Relaxed structures from a DFT study of these cases:
- a Si dangling bond (backed by three O) with added F near the interface of SiO2 on Si(110) (model 2)
- a Si dangling bond (backed by three O) near the interface of SiO2 on Si(110) (model 2)

They can include metastable forms and reference structures, such as a clean host or a free molecule. Learned potentials proposed many of the starting structures, and made any amorphous part.

A periodic cell (FH4O73Si153, net moment 1 μB), relaxed in r2SCAN:
231
Lattice="10.8886 0 0 0 11.5491 0 0.126 0.4346 30.8014" pbc="T T T"
Si 4.146 6.361 0.446
O 0.746 4.506 0.511
O 9.411 5.945 0.492
O 9.551 10.404 0.486
O 5.761 0.217 0.841
O 5.592 7.025 0.787
H 0.574 7.711 0.822
O 7.474 8.899 1.145
Si 2.714 2.064 1.634
Si 1.347 0.105 1.676
Si 8.173 2.259 1.73
Si 8.448 10.107 1.66
Si 6.791 4.094 1.783
Si 8.365 5.867 1.773
Si 6.773 7.563 1.767
Si 1.501 4.082 1.893
Si 2.644 9.704 1.91
Si 6.938 0.313 1.97
Si 1.329 7.805 2.104
Si 2.787 5.981 2.248
Si 4.106 2.091 3.619
Si 0.046 0.167 3.666
Si 9.569 2.113 3.662
Si 5.479 4.027 3.747
Si 4.169 9.79 3.715
Si 9.556 9.796 3.741
Si 5.519 0.189 3.828
Si 0.075 4 3.778
Si 9.551 5.883 3.8
Si 5.573 7.882 3.81
Si 10.827 7.832 3.916
Si 4.211 5.983 4.027
Si 1.407 0.179 5.608
Si 2.791 2.086 5.612
Si 8.229 2.092 5.636
Si 2.788 9.796 5.648
Si 6.84 0.195 5.75
Si 1.424 4.008 5.707
Si 6.827 3.988 5.685
Si 8.177 5.91 5.697
Si 1.405 7.88 5.742
Si 6.884 7.891 5.73
Si 8.213 9.826 5.683
Si 2.76 5.944 5.837
Si 0.067 0.176 7.566
Si 4.107 2.092 7.59
Si 9.574 2.098 7.577
Si 0.053 4.012 7.628
Si 5.479 4.002 7.627
Si 9.568 5.939 7.603
Si 0.038 7.873 7.642
Si 5.49 7.874 7.633
Si 4.116 9.803 7.605
Si 9.578 9.818 7.602
Si 5.481 0.174 7.656
Si 4.131 5.947 7.718
Si 1.395 0.181 9.513
Si 2.761 2.097 9.537
Si 8.216 2.093 9.515
Si 8.21 5.936 9.53
Si 6.85 7.877 9.546
Si 2.759 9.797 9.536
Si 8.214 9.8 9.535
Si 6.843 0.179 9.564
Si 1.394 4.026 9.572
Si 6.842 4.018 9.554
Si 2.761 5.942 9.621
Si 1.394 7.875 9.555
Si 10.919 0.177 11.437
Si 9.558 2.113 11.448
Si 5.48 0.176 11.481
Si 4.117 2.107 11.478
Si 0.046 4.019 11.51
Si 5.491 4.019 11.501
Si 4.12 5.945 11.534
Si 9.554 5.945 11.461
Si 5.48 7.869 11.466
Si 10.922 7.864 11.464
Si 4.117 9.803 11.466
Si 9.559 9.801 11.465
Si 1.4 11.73 13.348
Si 6.839 0.203 13.393
Si 2.783 2.083 13.431
Si 8.196 2.121 13.367
Si 8.193 5.957 13.384
Si 1.409 7.855 13.36
Si 6.804 7.883 13.398
Si 2.75 9.796 13.389
Si 8.174 9.803 13.381
Si 1.401 4.008 13.46
Si 6.818 4.043 13.457
Si 2.771 5.924 13.468
Si 10.92 11.726 15.247
Si 9.537 2.105 15.286
Si 9.57 5.934 15.284
Si 5.408 7.895 15.307
Si 10.942 7.882 15.255
Si 9.571 9.791 15.262
Si 4.092 9.872 15.323
Si 5.529 11.702 15.34
Si 4.122 2.091 15.396
Si 5.464 4.016 15.425
Si 10.924 4.005 15.395
Si 4.061 5.945 15.448
Si 8.127 5.847 17.134
Si 1.461 8.088 17.115
Si 1.3 0.35 17.22
Si 8.172 1.987 17.2
Si 6.818 7.798 17.163
Si 6.937 11.572 17.242
Si 2.735 2.193 17.33
Si 8.363 9.598 17.272
Si 2.81 9.987 17.306
Si 6.754 3.923 17.419
Si 1.28 4.082 17.431
Si 2.62 6.035 17.361
O 0.099 0.609 18.339
O 9.512 9.32 18.451
Si 9.816 1.649 18.847
Si 10.893 8.497 18.854
Si 9.373 5.832 19.084
Si 5.466 7.764 19.088
Si 5.594 11.814 19.149
O 10.591 6.941 19.209
Si 4.312 9.825 19.193
Si 3.988 1.98 19.332
Si 10.61 3.807 19.28
Si 3.925 5.988 19.311
Si 5.297 4.039 19.407
O 0.873 9.232 20.014
O 9.216 0.97 20.21
O 6.56 7.551 20.291
O 6.612 0.617 20.393
H 3.504 9.79 20.435
Si 7.952 6.791 20.667
O 7.8 2.994 20.939
O 1.486 11.653 20.878
Si 7.887 1.372 21.056
O 8.915 7.997 21.144
Si 2.564 1.294 21.206
Si 6.733 4.149 21.338
Si 0.972 10.178 21.349
Si 0.612 3.793 21.449
O 1.341 5.237 21.415
Si 2.806 5.911 21.439
O 1.709 2.614 21.549
O 7.5 5.56 21.639
O 10.379 10.064 21.963
O 2.573 7.296 22.204
O 3.76 4.923 22.293
Si 9.121 9.112 22.323
O 7.782 9.997 22.433
O 3.452 0.894 22.481
O 2.078 9.746 22.457
O 7.926 1.012 22.608
O 10.541 3.684 22.773
O 6.003 3.789 22.75
Si 2.8 8.531 23.221
O 5.65 11.277 23.183
Si 7.264 11.252 23.329
Si 4.882 4.735 23.445
O 4.42 8.606 23.427
O 9.261 8.149 23.589
Si 4.407 0.581 23.761
O 5.476 6.179 23.82
Si 10.93 3.443 24.345
H 4.895 1.818 24.353
O 1.665 3.527 24.4
Si 5.316 7.673 24.425
O 6.777 8.271 24.632
F 9.879 10.578 24.575
O 4.233 4.018 24.738
O 2.181 8.339 24.719
O 10.514 1.986 24.894
Si 8.36 7.959 24.917
O 7.631 11.242 24.872
O 3.562 11.324 24.911
O 2.483 5.874 25.155
Si 2.741 4.3 25.311
O 8.528 6.397 25.262
O 10.3 4.534 25.363
Si 2.809 7.305 25.813
O 4.434 7.543 25.818
Si 8.812 10.593 25.889
O 8.928 8.93 26.037
Si 9.627 5.726 26.217
Si 10.257 1.603 26.463
Si 3.48 11.432 26.534
O 10.804 6.745 26.638
O 9.875 11.623 26.697
O 9.006 2.529 26.918
O 2.561 3.902 26.861
O 3.25 1.422 26.979
O 6.556 1.437 27.097
O 2.15 10.628 27.054
O 4.902 10.927 27.148
H 5.626 6.818 27.174
O 7.663 10.57 27.166
O 0.686 2.058 27.331
O 6.777 3.938 27.275
O 2.282 7.333 27.342
O 6.555 6.669 27.38
Si 2.217 2.496 27.592
Si 7.565 2.56 27.626
O 8.847 5.417 27.612
Si 6.416 11.432 27.56
Si 7.254 5.341 27.923
Si 0.733 7.318 27.894
O 0.452 8.873 28.224
Si 1.372 10.188 28.411
O 7.913 2.483 29.242
O 2.539 2.743 29.176
O 0.387 6.413 29.21
O 0.451 11.254 29.209
O 6.517 11.546 29.182
O 2.57 9.976 29.448
O 6.978 5.156 29.529
O 4.031 0.779 29.919
O 9.79 4.216 29.857
O 5.166 3.097 29.989
Si 3.725 2.349 30.218
O 10.277 1.706 30.266
Si 9.108 2.811 30.285
O 3.471 7.843 30.329
Si 5.391 11.513 30.28
O 4.509 5.46 30.387
Si 10.582 5.521 30.373
Si 5.829 4.509 30.468
O 5.013 9.961 30.473
Si 3.496 9.439 30.605
Si 10.843 11.797 30.64

A periodic cell (FH4O73Si153, net moment 1 μB), relaxed in r2SCAN:
231
Lattice="10.8886 0 0 0 11.5491 0 0.126 0.4346 30.8014" pbc="T T T"
O 9.433 5.908 0.448
Si 4.088 6.446 0.374
O 9.508 10.388 0.531
O 0.593 4.251 0.62
O 5.545 7.066 0.762
H 0.528 7.746 0.806
O 5.717 0.209 0.885
O 7.42 8.916 1.157
Si 1.319 0.077 1.641
Si 2.705 2.03 1.642
Si 8.12 2.242 1.746
Si 6.763 4.109 1.747
Si 8.366 5.864 1.721
Si 6.743 7.556 1.744
Si 8.41 10.1 1.694
Si 2.639 9.702 1.919
Si 6.896 0.302 2.015
Si 1.49 4.026 1.951
Si 1.296 7.82 2.08
Si 2.739 5.983 2.177
Si 0.033 0.156 3.645
Si 4.099 2.073 3.618
Si 9.55 2.105 3.659
Si 5.459 4.023 3.721
Si 4.15 9.768 3.724
Si 0.06 3.988 3.821
Si 9.536 5.877 3.772
Si 5.552 7.853 3.801
Si 9.539 9.788 3.754
Si 5.49 0.166 3.865
Si 10.814 7.823 3.909
Si 4.162 5.969 3.974
Si 1.392 0.17 5.592
Si 2.78 2.075 5.608
Si 8.213 2.083 5.632
Si 1.41 3.996 5.734
Si 6.809 3.984 5.663
Si 8.17 5.898 5.679
Si 1.388 7.869 5.736
Si 6.868 7.873 5.719
Si 2.772 9.781 5.652
Si 8.199 9.809 5.691
Si 6.832 0.182 5.764
Si 2.745 5.932 5.817
Si 0.058 0.166 7.555
Si 4.099 2.083 7.584
Si 9.563 2.089 7.571
Si 0.042 4.001 7.645
Si 5.471 3.993 7.613
Si 9.559 5.928 7.59
Si 5.482 7.863 7.626
Si 10.918 7.86 7.64
Si 4.106 9.792 7.603
Si 9.571 9.805 7.602
Si 5.471 0.162 7.665
Si 4.122 5.939 7.697
Si 1.389 0.172 9.502
Si 2.756 2.088 9.533
Si 8.21 2.084 9.51
Si 6.837 4.009 9.538
Si 8.205 5.927 9.518
Si 1.392 7.865 9.549
Si 6.847 7.868 9.535
Si 2.753 9.788 9.534
Si 8.21 9.791 9.534
Si 6.841 0.169 9.565
Si 1.391 4.017 9.575
Si 2.758 5.933 9.607
Si 10.918 0.171 11.428
Si 9.559 2.105 11.438
Si 9.555 5.937 11.446
Si 5.479 0.17 11.48
Si 4.119 2.099 11.469
Si 5.49 4.013 11.488
Si 10.934 4.012 11.509
Si 4.123 5.937 11.517
Si 5.479 7.863 11.455
Si 10.922 7.857 11.458
Si 4.118 9.795 11.458
Si 9.561 9.793 11.459
Si 1.407 11.724 13.333
Si 6.846 0.197 13.387
Si 2.788 2.078 13.423
Si 8.199 2.119 13.357
Si 1.409 4.001 13.45
Si 6.822 4.036 13.441
Si 8.196 5.954 13.366
Si 1.415 7.847 13.352
Si 6.81 7.878 13.382
Si 2.752 9.792 13.38
Si 8.177 9.8 13.373
Si 2.775 5.92 13.453
Si 10.949 7.883 15.247
Si 9.584 9.791 15.249
Si 10.932 11.727 15.234
Si 9.549 2.101 15.268
Si 9.582 5.93 15.259
Si 5.414 7.892 15.287
Si 4.103 9.868 15.309
Si 5.536 11.699 15.332
Si 4.13 2.084 15.387
Si 5.468 4.012 15.409
Si 10.933 4.005 15.381
Si 4.07 5.941 15.431
Si 8.135 5.839 17.1
Si 6.841 7.799 17.129
Si 1.476 8.092 17.105
Si 1.312 0.347 17.207
Si 8.184 1.983 17.181
Si 6.944 11.569 17.235
Si 2.741 2.196 17.321
Si 2.635 6.04 17.348
Si 8.377 9.602 17.254
Si 2.822 9.991 17.291
Si 6.767 3.915 17.396
Si 1.297 4.083 17.41
O 0.11 0.593 18.332
O 9.52 9.314 18.441
Si 9.828 1.641 18.822
Si 10.901 8.488 18.837
Si 9.397 5.808 19.034
Si 5.588 0.279 19.134
Si 5.501 7.784 19.05
O 10.61 6.923 19.161
Si 4.323 9.828 19.178
Si 3.989 1.996 19.33
Si 10.638 3.791 19.259
Si 3.974 6.008 19.277
Si 5.32 4.046 19.389
O 0.846 9.211 20.037
O 9.213 0.963 20.184
O 6.595 7.57 20.257
O 6.596 0.646 20.387
H 3.514 9.769 20.42
Si 7.978 6.781 20.601
O 7.833 3.011 20.919
O 1.522 11.64 20.874
Si 7.89 1.391 21.019
O 8.967 7.986 21.059
Si 2.588 1.291 21.223
Si 6.762 4.165 21.316
O 1.448 5.22 21.304
Si 0.977 10.18 21.346
Si 0.663 3.814 21.416
Si 2.884 5.939 21.405
O 1.697 2.581 21.603
O 7.528 5.58 21.61
O 10.364 10.138 21.963
O 2.578 7.298 22.192
Si 9.1 9.145 22.18
O 7.741 10.014 22.244
O 3.836 4.971 22.283
O 3.498 0.848 22.478
O 2.045 9.73 22.483
O 7.924 1.022 22.575
O 6.061 3.812 22.744
O 10.588 3.856 22.743
Si 2.799 8.518 23.231
Si 7.3 11.225 23.24
O 5.698 11.262 23.319
Si 4.945 4.761 23.443
O 4.426 8.601 23.417
O 9.255 8.284 23.511
Si 4.4 0.558 23.809
O 5.543 6.2 23.849
Si 10.976 3.599 24.309
H 4.853 1.814 24.386
O 1.71 3.566 24.358
Si 5.336 7.698 24.432
O 6.801 8.327 24.628
O 4.293 4.014 24.716
O 2.187 8.313 24.727
O 7.966 11.089 24.678
O 10.468 2.151 24.802
Si 8.395 8.04 24.847
O 3.561 11.278 24.935
O 2.561 5.869 25.14
Si 2.801 4.294 25.291
O 8.652 6.519 25.258
O 10.415 4.678 25.382
Si 2.838 7.298 25.833
O 4.46 7.588 25.82
O 9.047 9.059 25.892
Si 8.688 10.613 26.052
Si 9.707 5.841 26.267
O 9.812 11.721 26.345
Si 10.243 1.709 26.35
Si 3.487 11.338 26.577
O 2.611 3.842 26.82
O 10.826 6.856 26.81
O 9.026 2.59 26.934
O 3.218 1.335 26.995
O 6.633 1.429 27.043
F 0.159 9.796 27.135
O 4.966 10.931 27.13
O 0.683 2.037 27.234
H 5.643 6.876 27.207
O 2.376 10.387 27.18
O 7.593 10.548 27.221
O 6.775 3.953 27.264
O 6.583 6.686 27.292
O 2.359 7.214 27.364
Si 2.215 2.453 27.562
Si 7.576 2.593 27.626
O 8.846 5.439 27.585
Si 6.383 11.492 27.629
Si 7.257 5.367 27.895
Si 0.882 7.157 28.099
Si 1.209 10.028 28.37
O 0.814 8.5 28.942
O 2.49 2.74 29.148
O 7.854 2.439 29.235
O 0.533 6.001 29.202
O 0.244 11.15 29.152
O 6.521 11.607 29.228
O 6.945 5.205 29.492
O 2.409 10.254 29.579
O 4.053 0.85 29.89
O 9.657 4.146 29.864
O 5.109 3.174 29.961
Si 3.686 2.394 30.201
O 10.227 1.655 30.275
Si 9.039 2.728 30.308
O 4.48 5.549 30.313
O 3.42 7.934 30.258
Si 5.358 11.547 30.305
Si 5.782 4.58 30.433
Si 10.564 5.357 30.398
O 4.945 10.004 30.416
Si 3.398 9.535 30.55
Si 10.797 11.725 30.599

A periodic cell (FH4O73Si153, charge -1), relaxed in r2SCAN:
231
Lattice="10.8886 0 0 0 11.5491 0 0.126 0.4346 30.8014" pbc="T T T"
Si 4.104 6.393 0.445
O 0.675 4.492 0.504
O 9.385 5.988 0.485
O 9.501 10.452 0.498
O 5.56 7.056 0.766
H 0.529 7.732 0.836
O 5.763 0.249 0.853
O 7.43 8.938 1.147
Si 2.685 2.09 1.641
Si 1.321 0.126 1.697
Si 8.416 10.13 1.686
Si 8.143 2.294 1.782
Si 6.764 4.129 1.803
Si 8.34 5.904 1.767
Si 6.739 7.586 1.759
Si 1.456 4.102 1.879
Si 2.593 9.715 1.923
Si 6.922 0.339 2.009
Si 1.284 7.815 2.12
Si 2.749 6.002 2.242
Si 4.085 2.107 3.625
Si 0.019 0.184 3.68
Si 9.553 2.13 3.692
Si 4.145 9.795 3.713
Si 5.485 0.203 3.842
Si 0.054 4.021 3.781
Si 5.454 4.047 3.761
Si 9.522 5.895 3.8
Si 5.546 7.889 3.803
Si 9.534 9.803 3.753
Si 10.798 7.842 3.935
Si 4.178 5.99 4.022
Si 1.394 0.184 5.613
Si 2.771 2.098 5.614
Si 2.77 9.805 5.648
Si 8.207 2.103 5.652
Si 1.411 4.016 5.706
Si 6.808 3.993 5.694
Si 8.155 5.919 5.699
Si 6.865 7.893 5.723
Si 8.187 9.836 5.686
Si 6.821 0.199 5.757
Si 2.742 5.955 5.839
Si 1.392 7.883 5.75
Si 0.053 0.179 7.566
Si 4.097 2.091 7.589
Si 9.567 2.095 7.581
Si 0.04 4.017 7.621
Si 5.464 4.006 7.632
Si 9.56 5.938 7.598
Si 5.478 7.879 7.626
Si 10.912 7.879 7.643
Si 4.108 9.801 7.601
Si 9.567 9.815 7.599
Si 5.465 0.179 7.66
Si 4.125 5.945 7.713
Si 1.392 0.171 9.506
Si 2.751 2.096 9.53
Si 8.209 2.092 9.513
Si 6.842 4.008 9.548
Si 8.204 5.934 9.522
Si 6.85 7.869 9.534
Si 2.751 9.795 9.53
Si 8.207 9.799 9.528
Si 6.843 0.17 9.56
Si 1.392 4.019 9.557
Si 2.754 5.942 9.611
Si 1.392 7.867 9.551
Si 10.919 0.17 11.428
Si 9.563 2.099 11.438
Si 5.481 7.861 11.448
Si 5.481 0.169 11.472
Si 4.125 2.092 11.461
Si 5.492 4.012 11.49
Si 10.934 4.012 11.489
Si 4.128 5.93 11.516
Si 9.558 5.932 11.45
Si 10.922 7.857 11.456
Si 4.123 9.788 11.452
Si 9.564 9.786 11.454
Si 1.421 7.831 13.347
Si 1.414 11.709 13.328
Si 2.794 2.068 13.409
Si 8.202 2.11 13.356
Si 1.418 3.987 13.424
Si 6.827 4.024 13.443
Si 2.78 5.909 13.445
Si 8.199 5.944 13.371
Si 6.816 7.864 13.375
Si 2.756 9.779 13.372
Si 8.181 9.79 13.365
Si 6.853 11.732 13.378
Si 0.067 7.861 15.238
Si 9.592 9.764 15.24
Si 10.935 11.706 15.225
Si 9.56 2.082 15.263
Si 9.588 5.906 15.266
Si 5.422 7.871 15.278
Si 4.11 9.844 15.301
Si 5.542 11.678 15.321
Si 4.144 2.062 15.368
Si 5.477 3.997 15.413
Si 10.946 3.989 15.351
Si 4.078 5.923 15.424
Si 8.163 5.811 17.128
Si 6.852 7.764 17.119
Si 1.476 8.066 17.104
Si 1.316 0.311 17.195
Si 8.19 1.957 17.174
Si 8.38 9.569 17.237
Si 6.964 11.534 17.215
Si 2.753 2.155 17.29
Si 2.657 6.025 17.346
Si 2.829 9.961 17.283
Si 6.777 3.891 17.405
Si 1.331 4.056 17.362
O 0.114 0.551 18.323
O 9.501 9.273 18.445
Si 9.835 1.61 18.805
Si 10.898 8.473 18.833
Si 9.431 5.773 19.074
Si 5.542 7.753 19.054
Si 5.624 11.773 19.114
Si 10.697 3.744 19.195
O 10.617 6.917 19.204
Si 4.34 9.787 19.163
Si 4.024 1.93 19.277
Si 3.996 5.988 19.284
Si 5.311 4.002 19.389
O 0.822 9.24 20.016
O 9.223 0.952 20.181
O 6.676 7.576 20.232
O 6.612 0.569 20.395
H 3.527 9.752 20.405
Si 8.002 6.725 20.65
O 7.785 2.956 20.948
O 1.492 11.649 20.9
Si 7.893 1.34 21.025
Si 2.674 1.212 21.176
O 9.001 7.854 21.244
Si 0.773 3.712 21.313
Si 6.714 4.111 21.339
O 1.472 5.168 21.256
Si 0.955 10.173 21.347
Si 2.879 5.929 21.397
O 1.902 2.574 21.563
O 7.467 5.531 21.614
O 10.377 10.048 22.033
O 2.494 7.278 22.174
O 3.849 5.006 22.296
Si 9.126 9.049 22.326
O 7.763 9.93 22.311
O 3.649 0.705 22.373
O 2.07 9.738 22.433
O 7.949 0.957 22.578
O 10.621 3.644 22.553
O 6.026 3.793 22.783
Si 2.768 8.506 23.189
O 4.396 8.573 23.34
Si 7.409 11.164 23.308
Si 4.923 4.763 23.483
O 5.819 11.234 23.576
O 9.276 8.283 23.721
Si 4.446 0.54 23.792
O 5.489 6.2 23.925
Si 10.951 3.819 24.147
H 4.815 1.846 24.307
O 1.696 3.713 24.277
Si 5.282 7.724 24.428
O 6.758 8.328 24.598
O 8.31 11.021 24.634
O 4.247 4.004 24.735
O 2.141 8.38 24.686
O 10.395 5.168 24.757
Si 8.296 7.863 24.941
O 3.49 11.342 24.899
O 10.402 2.526 24.984
O 2.643 5.969 25.171
Si 2.762 4.381 25.277
O 8.385 6.329 25.311
Si 2.814 7.418 25.832
O 4.408 7.805 25.81
O 8.789 8.827 26.142
Si 8.588 10.412 26.098
Si 9.635 5.688 26.258
Si 3.294 11.479 26.511
Si 10.214 2.69 26.588
O 10.783 6.812 26.616
F 9.916 11.044 26.656
O 2.513 3.968 26.814
O 3.112 1.475 26.92
O 8.867 1.899 27.009
O 9.999 4.226 26.972
O 1.983 10.668 27.03
O 7.288 10.676 26.973
O 4.681 10.985 27.215
O 6.301 1.569 27.265
O 7.126 3.966 27.258
O 2.244 7.443 27.342
O 0.629 2.174 27.418
O 5.916 6.208 27.373
H 5.793 7.156 27.414
Si 2.176 2.597 27.597
Si 6.139 11.555 27.619
Si 7.546 2.5 27.73
O 8.645 6.08 27.703
Si 0.684 7.343 27.888
Si 7.215 5.439 27.951
O 0.378 8.888 28.289
Si 1.286 10.211 28.433
O 2.57 2.811 29.163
O 0.39 6.416 29.207
O 0.379 11.287 29.23
O 6.455 11.474 29.198
O 7.881 2.445 29.337
O 2.539 10.026 29.416
O 6.947 5.165 29.558
O 4.021 0.815 29.928
O 9.698 4.254 29.859
O 5.162 3.119 30.015
Si 3.716 2.389 30.235
O 10.284 1.77 30.33
O 3.424 7.87 30.319
Si 5.347 11.522 30.336
Si 9.082 2.844 30.357
O 4.461 5.473 30.418
Si 10.533 5.547 30.351
Si 5.798 4.545 30.494
O 4.943 9.981 30.529
Si 3.417 9.464 30.609
Si 10.811 11.838 30.676

A periodic cell (FH4O73Si153, charge -1), relaxed in r2SCAN:
231
Lattice="10.8886 0 0 0 11.5491 0 0.126 0.4346 30.8014" pbc="T T T"
Si 4.1 6.443 0.381
O 9.436 5.898 0.452
O 9.515 10.381 0.535
O 0.603 4.242 0.619
O 5.558 7.065 0.757
H 0.531 7.738 0.821
O 5.73 0.207 0.882
O 7.426 8.915 1.157
Si 1.327 0.069 1.658
Si 2.711 2.026 1.651
Si 8.371 5.866 1.732
Si 6.753 7.553 1.749
Si 8.417 10.097 1.704
Si 8.121 2.241 1.754
Si 6.77 4.108 1.762
Si 2.648 9.693 1.92
Si 6.906 0.294 2.021
Si 1.496 4.02 1.957
Si 1.302 7.81 2.094
Si 2.749 5.979 2.179
Si 4.108 2.066 3.627
Si 0.031 0.156 3.651
Si 9.555 2.099 3.667
Si 5.46 4.023 3.733
Si 4.159 9.759 3.729
Si 0.064 3.988 3.823
Si 9.542 5.873 3.78
Si 5.559 7.849 3.801
Si 9.542 9.779 3.763
Si 5.495 0.163 3.867
Si 10.818 7.823 3.916
Si 4.17 5.96 3.979
Si 1.396 0.164 5.597
Si 2.779 2.075 5.612
Si 8.214 2.085 5.636
Si 1.417 3.991 5.737
Si 6.815 3.977 5.671
Si 8.169 5.899 5.683
Si 1.395 7.861 5.744
Si 6.872 7.867 5.723
Si 2.774 9.782 5.652
Si 8.195 9.812 5.694
Si 6.836 0.178 5.77
Si 2.748 5.934 5.817
Si 0.056 0.168 7.556
Si 4.101 2.079 7.588
Si 9.568 2.083 7.574
Si 0.041 4.003 7.642
Si 5.468 3.995 7.614
Si 9.563 5.924 7.592
Si 5.479 7.866 7.624
Si 10.915 7.864 7.639
Si 4.109 9.79 7.605
Si 9.571 9.8 7.604
Si 5.469 0.167 7.665
Si 4.126 5.933 7.697
Si 1.389 0.168 9.502
Si 2.75 2.092 9.532
Si 8.207 2.088 9.507
Si 6.838 4.005 9.537
Si 8.201 5.93 9.514
Si 1.391 7.862 9.549
Si 6.847 7.865 9.534
Si 2.749 9.791 9.531
Si 8.206 9.795 9.53
Si 6.841 0.167 9.566
Si 1.392 4.015 9.574
Si 2.754 5.938 9.6
Si 10.913 0.175 11.424
Si 9.557 2.104 11.435
Si 9.552 5.937 11.443
Si 5.474 7.866 11.448
Si 5.474 0.173 11.475
Si 4.117 2.096 11.466
Si 5.484 4.017 11.481
Si 10.929 4.016 11.503
Si 4.121 5.934 11.511
Si 10.916 7.861 11.453
Si 4.116 9.794 11.455
Si 9.558 9.791 11.457
Si 1.41 7.846 13.348
Si 1.403 11.723 13.329
Si 6.841 0.197 13.383
Si 2.782 2.081 13.416
Si 8.192 2.123 13.351
Si 1.406 4.001 13.444
Si 6.817 4.037 13.434
Si 2.77 5.923 13.443
Si 8.188 5.958 13.359
Si 6.805 7.878 13.377
Si 2.746 9.794 13.373
Si 8.171 9.804 13.367
Si 10.942 7.886 15.239
Si 9.577 9.791 15.245
Si 10.924 11.73 15.229
Si 9.544 2.102 15.261
Si 9.576 5.929 15.252
Si 5.407 7.897 15.281
Si 4.096 9.87 15.304
Si 5.53 11.704 15.327
Si 4.125 2.086 15.38
Si 5.461 4.016 15.402
Si 10.927 4.009 15.372
Si 4.064 5.943 15.423
Si 8.13 5.845 17.092
Si 6.834 7.804 17.125
Si 1.468 8.095 17.1
Si 1.304 0.349 17.201
Si 8.178 1.987 17.175
Si 8.372 9.607 17.249
Si 6.939 11.571 17.231
Si 2.734 2.198 17.312
Si 2.63 6.044 17.339
Si 2.814 9.996 17.285
Si 6.762 3.918 17.388
Si 1.292 4.086 17.402
O 0.106 0.599 18.332
O 9.514 9.318 18.442
Si 9.821 1.648 18.814
Si 10.896 8.491 18.831
Si 9.39 5.811 19.027
Si 5.496 7.79 19.045
Si 5.583 0.28 19.127
O 10.602 6.927 19.166
Si 4.315 9.831 19.172
Si 3.983 1.996 19.321
Si 10.634 3.796 19.253
Si 3.968 6.012 19.27
Si 5.314 4.049 19.38
O 0.839 9.211 20.037
O 9.208 0.97 20.18
O 6.588 7.575 20.257
O 6.588 0.649 20.387
H 3.51 9.774 20.419
Si 7.97 6.783 20.593
O 7.825 3.015 20.918
O 1.518 11.641 20.877
Si 7.883 1.395 21.012
O 8.96 7.986 21.058
Si 2.587 1.293 21.215
Si 6.752 4.17 21.308
O 1.449 5.22 21.31
Si 0.974 10.18 21.344
Si 0.66 3.815 21.411
Si 2.883 5.942 21.398
O 1.693 2.581 21.604
O 7.519 5.584 21.606
O 10.361 10.138 21.963
O 2.574 7.302 22.189
Si 9.095 9.145 22.176
O 7.738 10.016 22.242
O 3.836 4.983 22.286
O 3.497 0.85 22.474
O 2.04 9.731 22.485
O 7.922 1.024 22.569
O 6.058 3.817 22.743
O 10.588 3.856 22.743
Si 2.796 8.518 23.23
Si 7.301 11.228 23.236
O 5.699 11.265 23.32
Si 4.944 4.767 23.444
O 4.423 8.6 23.418
O 9.251 8.284 23.508
Si 4.397 0.56 23.804
O 5.544 6.202 23.86
Si 10.977 3.602 24.309
H 4.849 1.815 24.382
O 1.712 3.57 24.359
Si 5.334 7.701 24.438
O 6.8 8.331 24.631
O 4.294 4.015 24.715
O 2.182 8.311 24.725
O 7.973 11.092 24.672
O 10.473 2.154 24.806
Si 8.394 8.043 24.847
O 3.558 11.278 24.93
O 2.567 5.871 25.142
Si 2.804 4.295 25.294
O 8.652 6.523 25.26
O 10.415 4.683 25.38
Si 2.835 7.302 25.835
O 4.455 7.599 25.823
O 9.054 9.063 25.886
Si 8.69 10.617 26.049
Si 9.708 5.844 26.269
O 9.813 11.725 26.343
Si 10.248 1.712 26.355
Si 3.485 11.337 26.573
O 2.614 3.841 26.822
O 10.826 6.858 26.812
O 9.03 2.592 26.934
O 3.219 1.335 26.989
O 6.642 1.427 27.041
O 4.968 10.934 27.12
O 0.688 2.039 27.236
F 0.154 9.804 27.151
O 2.372 10.386 27.168
O 7.589 10.544 27.21
O 6.781 3.946 27.271
O 6.582 6.673 27.29
H 5.642 6.876 27.264
O 2.357 7.212 27.365
Si 2.222 2.452 27.569
Si 7.583 2.588 27.636
O 8.847 5.438 27.584
Si 6.383 11.491 27.627
Si 7.261 5.36 27.906
Si 0.881 7.154 28.106
Si 1.218 10.027 28.38
O 0.817 8.498 28.946
O 7.863 2.43 29.239
O 2.502 2.736 29.151
O 0.531 5.995 29.202
O 0.264 11.15 29.168
O 6.526 11.603 29.223
O 6.953 5.199 29.499
O 2.433 10.241 29.564
O 4.065 0.849 29.887
O 9.664 4.137 29.863
O 5.116 3.174 29.967
Si 3.695 2.39 30.215
O 10.233 1.648 30.277
Si 9.045 2.722 30.323
O 4.491 5.551 30.309
O 3.433 7.929 30.26
Si 5.368 11.543 30.308
Si 5.79 4.579 30.449
Si 10.567 5.348 30.407
O 4.957 10 30.409
Si 3.409 9.53 30.558
Si 10.808 11.723 30.617
